| Crystal | Space group | Functional | Result |
|---|---|---|---|
| Sr₅Cr₃Ru₃O₁₇ | Cm, #8 | r2SCAN meta-GGA | V/N 12 Å^3/atom |
| TiTaNb | Fmm2 | r2SCAN meta-GGA | magnetic moment 0.0 μB per atom |
| Li₄Ca₃V₂N₆ | C2/m, #12 | r2SCAN+rVV10 | magnetic moment 0.0 μB per atom |
| VMnGe | P6̄2m, #189 | r2SCAN meta-GGA | V/N 14 Å^3/atom |
| NbMo₂Te₅I | R3m, #160 | r2SCAN+rVV10 | formation enthalpy -0.4 eV per atom |
| SrCaBr4 | P2/c | optB86b-vdW | magnetic moment 0.0 μB per atom |
| Fe2Br3Cl3 | R32 | r2SCAN+U+rVV10 | maximum local magnetic moment 3.95 μB; saturation magnetisation μ_0M_s 0.00 T; energy of the lowest non-ferromagnetic order relative to the ferromagnetic state -130.4 meV per magnetic atom |
| Ge₂H₇Cl₃ | P1, #1 | rev-vdW-DF2 | V/N 18 Å^3/atom |